First-principles data

[PBEsol on HSE06 geometries] GaN, Li-In pair (LiGa–InGa), charge -1, spin 1/2, about Cs symmetry, nucleus: In with 4 N at 2.08 to 2.13 Å, part of the defect, 5.05 Å from the atom with the most spin (remark: the isotropic part lacks core polarization): A_iso(¹¹⁵In) = -18.6 MHz, b(¹¹⁵In) (A∥ = a + 2b) = 6.65 MHz
[optB88-vdW//rev-vdW-DF2] CHC(C)NH* dissociation to CHC(C)N* + H* on the CoSi2(110) surface exposing both Co and Si (remark: not checked against measurements): reaction energy E_rxn, non-interacting separate adsorbates = 0.10 eV